formula  case  method  remark  result
amorphous gallium-zinc oxide (1:2 Ga:Zn)  Ga atom (bonded to 5 O; 3.07 Å from the defect) at an O vacancy holding two H (charge +2; as one H on metal and a hydroxyl; the missing O was bonded to 4 Zn; nearest metals Zn at 1.8 Å, Zn at 1.9 Å, Zn at 2.1 Å, Zn at 2.4 Å and Zn at 3.4 Å)  HSE06 on r2SCAN geometries  such values missed their lab check; a learned potential made the glass; the sign means little, as η is near 1  C_Q(⁷¹Ga) 21.6 MHz
amorphous 1:3:6 indium-gallium-zinc oxide  Ga atom (bonded to 4 O; 3.64 Å from the defect) at interstitial H (charge +1; as a hydroxyl; nearest metals Zn at 2.3 Å, Zn at 2.4 Å, Zn at 2.5 Å, Zn at 2.6 Å and In at 2.8 Å)  HSE06 on r2SCAN geometries  such values missed their lab check; a learned potential made the glass; includes a lasting rearrangement of the glass  C_Q(⁷¹Ga) 19.0 MHz
amorphous gallium-zinc oxide (5:1 Ga:Zn)  Ga atom (bonded to 4 O; 2.56 Å from the defect) at an O vacancy (charge +2; the missing O was bonded to 2 Ga and 1 Zn; nearest metals Zn at 2.1 Å, Ga at 2.4 Å, Ga at 2.6 Å, Ga at 2.9 Å and Ga at 3.2 Å)  HSE06 on r2SCAN geometries  such values missed their lab check; a learned potential made the glass  C_Q(⁷¹Ga) 25.8 MHz
amorphous 3:1:2 indium-gallium-zinc oxide  Ga atom (neighbours O at 1.82, 1.89, 2.00 and 2.20 Å; H at 1.64 Å; nearest metal In at 3.00 Å; 1.64 Å from the defect) at an O vacancy with one H 2.0 Å away (charge -1; as H on metal; the missing O was bonded to 3 In; the metals nearest to the vacant site are In at 1.7 Å, In at 1.7 Å, In at 2.2 Å, Ga at 3.6 Å and Ga at 3.6 Å)  LAK on r2SCAN geometries  such values missed their lab check; a learned potential made the glass; metals trap two of the electrons, and in HSE06 such forms are almost never as stable as charge +1  C_Q(⁷¹Ga) 27.2 MHz; quadrupole asymmetry parameter η 0.52
amorphous indium-gallium oxide (2:1 In:Ga)  Ga atom (bonded to 5 O at 1.87 to 2.13 Å), sample 6, generated by quenching, no defect introduced  HSE06 on r2SCAN geometries  such values missed their lab check; a learned potential made the glass; the sign means little, as η is near 1  C_Q(⁷¹Ga) -18.9 MHz
amorphous 1:2:1 indium-gallium-zinc oxide  Ga atom (bonded to 4 O; 3.52 Å from the defect) at an O vacancy (charge 0; the missing O was bonded to 1 In and 3 Ga; nearest metals Ga at 1.4 Å, In at 2.0 Å, Ga at 2.3 Å, Ga at 2.6 Å and Ga at 3.5 Å)  HSE06 on r2SCAN geometries  such values missed their lab check; a learned potential made the glass  C_Q(⁷¹Ga) 10.7 MHz
Ga2O3 with an amorphous structure  Ga atom (bonded to 4 O; 3.53 Å from the defect) (the lower in coupling of 2 such) at an O vacancy (charge +2; the missing O was bonded to 4 Ga; nearest metals Ga at 2.1 Å, Ga at 2.1 Å, Ga at 2.3 Å, Ga at 2.4 Å and Ga at 3.1 Å)  r2SCAN meta-GGA  such values missed their lab check; a learned potential made the glass  C_Q(⁷¹Ga) -16.4 MHz; quadrupole asymmetry parameter η 0.42
amorphous Ga-Zn oxide (Ga:Zn = 2:1)  Ga atom (bonded to 4 O at 1.82 to 1.87 Å), defect-free, quenched sample 3  HSE06 on r2SCAN geometries  such values missed their lab check; a learned potential made the glass  C_Q(⁷¹Ga) -11.8 MHz
amorphous 1:1:2 indium-gallium-zinc oxide  Ga atom (bonded to 4 O at 1.80 to 1.89 Å) (the highest in coupling of 3 such), sample 8, generated by quenching, no defect introduced  HSE06 on r2SCAN geometries  such values missed their lab check; a learned potential made the glass  C_Q(⁷¹Ga) 20.6 MHz
amorphous 3:1:1 indium-gallium-zinc oxide  Ga atom (bonded to 4 O; to 5 O without the defect; 2.09 Å from the defect) at an O vacancy (charge +2; the missing O was bonded to 1 In and 2 Ga; nearest metals Ga at 2.1 Å, Ga at 2.2 Å, In at 2.8 Å, In at 3.4 Å and In at 3.5 Å)  r2SCAN meta-GGA  such values missed their lab check; a learned potential made the glass  C_Q(⁷¹Ga) -22.4 MHz; quadrupole asymmetry parameter η 0.72
amorphous 3:2:1 indium-gallium-zinc oxide  Ga atom (bonded to 4 O; to 5 O without the defect; 2.04 Å from the defect) at an O vacancy (charge +2; the missing O was bonded to 2 In, 1 Ga and 1 Zn; nearest metals Ga at 2.0 Å, In at 2.1 Å, Zn at 2.2 Å, In at 2.2 Å and In at 3.4 Å)  LAK on r2SCAN geometries  such values missed their lab check; a learned potential made the glass; the sign means little, as η is near 1  C_Q(⁷¹Ga) -24.7 MHz
low-density amorphous InGaZnO4 (5.24 g/cm³)  Ga atom (bonded to 4 O; 3.85 Å from the defect) at an O vacancy with one H 2.3 Å away (charge +1; as H on metal; the missing O was bonded to 1 In, 1 Ga and 1 Zn; the metals nearest to the vacant site are In at 2.1 Å, Zn at 2.4 Å, Ga at 3.3 Å, In at 3.5 Å and Zn at 3.7 Å)  r2SCAN meta-GGA  such values missed their lab check; a learned potential made the glass; includes a lasting rearrangement of the glass  C_Q(⁷¹Ga) -17.4 MHz; quadrupole asymmetry parameter η 0.79